First-principles data

one Cl atom on free-standing graphene with a divacancy whose 4 rim atoms are replaced by N was studied in rev-vdW-DF2 on r²SCAN+rVV10 geometries (remark: r2SCAN+rVV10 missed the one such barrier measured; partly strain, at r2SCAN+rVV10's lattice constant), where its energy relative to the free atom (at the transition state for passing through) equals 1.73 eV, its energy relative to ½ Cl2 (at the transition state for passing through) equals 3.14 eV and its energy relative to an adatom on the pristine sheet (at the transition state for passing through) equals 2.79 eV.
Within HSE06+rVV10 on r²SCAN+rVV10 geometries, single Sc atom on freestanding 1T-PtS₂ monolayer with two S vacancies at nearest sites on opposite faces (remark: the same calculation in r2SCAN+rVV10 missed its lab check; the empty opening is metastable) is found to have an energy relative to the free atom (at the transition state for passing through) of -6.38 eV and an energy relative to an adatom on the pristine sheet (at the transition state for passing through) of -1.96 eV.
Within rev-vdW-DF2 on r²SCAN+rVV10 geometries, one Pb atom on free-standing monolayer 1T-HfSe2 with two Se vacancies, one in each face and as close as they can be (remark: the same calculation in r2SCAN+rVV10 missed its lab check; may not be converged; the empty opening is metastable) is found to have an energy relative to the free atom (at the transition state for passing through) of -2.31 eV and an energy relative to an adatom on the pristine sheet (at the transition state for passing through) of -0.13 eV.
one Se atom + pristine 1L-WSe₂ (1H phase, no substrate) was studied in RPBE-D3(0) on r²SCAN+rVV10 geometries (remark: r2SCAN+rVV10 missed the one such barrier measured; bonds of the sheet break open; new bonds form within the sheet; the top is a crossing of two spin states, not a saddle; changing places with one of the sheet's atoms may be far easier; partly strain, at r2SCAN+rVV10's lattice constant), where its energy relative to the free atom (at the transition state for passing through) equals 4.42 eV.
one Re atom on free-standing monolayer 1H-WSe2 with two neighbouring empty Se columns was studied in HSE06+rVV10 on r²SCAN+rVV10 geometries (remark: the same calculation in r2SCAN+rVV10 missed its lab check), where its energy relative to the free atom (at the transition state for passing through) equals -5.02 eV and its energy relative to an adatom on the pristine sheet (at the transition state for passing through) equals -4.47 eV.
Within HSE06-D3(BJ) on r²SCAN+rVV10 geometries, atomic chlorine (one atom) on freestanding 1L 1H-WS₂ with one vacancy in the top S sublayer (remark: r2SCAN+rVV10 missed the one such barrier measured; bonds of the sheet break open; partly strain, at r2SCAN+rVV10's lattice constant) is found to have an energy relative to the free atom (at the transition state for passing through) of 5.01 eV, an energy relative to ½ Cl2 (at the transition state for passing through) of 6.33 eV and an energy relative to an adatom on the pristine sheet (at the transition state for passing through) of 5.78 eV.
one Se atom on free-standing graphene with a divacancy was studied in RPBE-D3(0) on r²SCAN+rVV10 geometries (remark: r2SCAN+rVV10 missed the one such barrier measured; bonds of the sheet break open; partly strain, at r2SCAN+rVV10's lattice constant), where its energy relative to the free atom (at the transition state for passing through) equals -3.45 eV.
Within rev-vdW-DF2 on r²SCAN+rVV10 geometries, single Y atom on unsupported 1H-phase MoTe₂ monolayer with one substitutional O at an upper-face Te site (remark: the same calculation in r2SCAN+rVV10 missed its lab check) is found to have an energy relative to the free atom (at the transition state for passing through) of -1.30 eV and an energy relative to an adatom on the pristine sheet (at the transition state for passing through) of 0.58 eV.